DFT results

[DFT (PBEsol)] K₂CuAuCl₆ [I4/mmm]: heat of formation = -1.10 eV atom⁻¹
[RPA@r2SCAN] V₄AuAlC₂ [P6̄m2]: heat of formation = -0.47 eV atom⁻¹